We ran DFT-r2SCAN on Tl₃Ga₉O₂S₁₃ (P6̄, hexagonal) (remark: signs depend on the cell's orientation) and found that its electrons' part of the Pockels coefficient (r11) is -0.31 pm/V and its electrons' part of the Pockels coefficient (r22) is 0.94 pm/V.

When holes in Mg₂ScNbN₄ (P2/m, monoclinic) is calculated with r2SCAN+SOC (remark: The undoped crystal's own electrons and holes change the coefficient by 10 μV/K or more up to 10¹⁸ per cm³ at 600 K and up to 10¹⁹ at 900 K, and the second set's often at heavier doping and lower temperature too. Those values, of which some even have their sign reversed, hang on the gap, and on giving electrons and holes the same relaxation time. r2SCAN usually makes a gap too narrow. HSE06 gives these bands a gap of 1.08 eV), the Seebeck coefficient at 300 K (doping 1e+18 per cm³) is 508 μV/K, the Seebeck coefficient at 300 K (doping 1e+19 per cm³) is 316 μV/K, the Seebeck coefficient at 300 K (doping 1e+20 per cm³) is 162 μV/K and the Seebeck coefficient at 300 K (doping 1e+21 per cm³) is 77 μV/K.

We ran DFT-HSE06 on In 3d5/2 core electrons in InGa₃O₆ (P1̄, triclinic) and found that its binding energy from the valence band top is 439.10 eV.

We ran DFT-r2SCAN on Ag₂BeGeO₄ (I4̄, tetragonal) and found that its largest Pockels coefficient is 5.28 pm/V, its largest n3r is 48.5 pm/V and its largest n3r over the permittivity along the field is 4.16 pm/V.

We ran DFT-r2SCAN on AuCrS₂ (R3̄m, rhombohedral) (remark: without LO-TO splitting) and found that its top optical phonon is 425 cm⁻¹.

We ran HSE06+SOC on electrons in CoAsO4 (I41md) and found that its Seebeck coefficient at 900 K (doping 1e+18 per cm³) is -613 μV/K, its Seebeck coefficient at 900 K (doping 1e+19 per cm³) is -418 μV/K, its Seebeck coefficient at 900 K (doping 1e+20 per cm³) is -247 μV/K and its Seebeck coefficient at 900 K (doping 1e+21 per cm³) is -156 μV/K.

When BaLaAlO₄ (P2₁2₁2₁, orthorhombic) is calculated with DFT-r2SCAN, the thermal pressure at 300 K (a) is 3.2 MPa/K, the thermal pressure at 300 K (b) is 3.8 MPa/K and the thermal pressure at 300 K (c) is 3.6 MPa/K.

We ran DFT-r2SCAN on Ba₃SrMg₄F₁₆ (Cm, monoclinic) and found that its volume is 14.2 Å³ per atom.

When SrGa2Se4 (Cccm) (at 300 K) is calculated with r2SCAN+rVV10, the median speed (heat carriers along the worst direction) is 1.4 km/s and the median lifetime (heat carriers along the worst direction) is 16 ps.

We ran HSE06+SOC on electrons in SrGa4O7 (Pmn21) and found that its Seebeck coefficient at 300 K (doping 1e+18 per cm³) is -363 μV/K, its Seebeck coefficient at 300 K (doping 1e+19 per cm³) is -177 μV/K and its Seebeck coefficient at 300 K (doping 1e+20 per cm³) is -51 μV/K.

We ran HSE06+SOC on holes in Mg₃Nb₂O₈ (C2/m, monoclinic) and found that its Seebeck coefficient at 300 K (doping 1e+18 per cm³) is 751 μV/K, its Seebeck coefficient at 300 K (doping 1e+19 per cm³) is 552 μV/K, its Seebeck coefficient at 300 K (doping 1e+20 per cm³) is 355 μV/K and its Seebeck coefficient at 300 K (doping 1e+21 per cm³) is 162 μV/K.

We ran r2SCAN+SOC on electron carriers in alpha-rubidium azide and found that its Seebeck coefficient at 900 K (doping 1e+18 per cm³) is -716 μV/K, its Seebeck coefficient at 900 K (doping 1e+19 per cm³) is -518 μV/K, its Seebeck coefficient at 900 K (doping 1e+20 per cm³) is -325 μV/K and its Seebeck coefficient at 900 K (doping 1e+21 per cm³) is -160 μV/K.

When W3MoTe6Se2 (P-6m2) (at 300 K) is calculated with r2SCAN+rVV10, the lattice thermal conductivity is 21 W/(m K), the isotopically pure lattice thermal conductivity is 23 W/(m K), the lattice thermal conductivity in 100 nm grains is 9.7 W/(m K), the lattice thermal diffusivity is 13 mm²/s, the isochoric heat capacity is 1.61 MJ/(m³ K) and the heat capacity weighted anharmonic linewidth percent of frequency is 0.32.

When tolbachite (copper(II) chloride) (calculated at 300 K) is calculated with r2SCAN+rVV10, the frequency below which heat is carried in 100 nm grains (50%) is 78 cm-1 and the frequency below which heat is carried in 100 nm grains (90%) is 153 cm-1.

We ran r2SCAN+rVV10 on m-tantalum trisulfide (calculated at 600 K) (remark: metallic, and in good metals electrons carry most of the heat; the lattice part leaves out scattering by electrons, so may be too high) and found that its lattice thermal conductivity is 3.4 W/(m K), its isotopically pure lattice thermal conductivity is 3.5 W/(m K), its lattice thermal conductivity in 100 nm grains is 2.6 W/(m K), its lattice thermal diffusivity is 1.6 mm²/s, its isochoric heat capacity is 2.13 MJ/(m³ K) and its heat capacity weighted anharmonic linewidth percent of frequency is 2.3.

We ran r2SCAN+rVV10 on Li₂BaSiSe₄ (I4̄2m, tetragonal) (calculated at 600 K) and found that its median free path (heat carriers) is 13 nm, its median speed (heat carriers) is 2.0 km/s and its median lifetime (heat carriers) is 6.0 ps.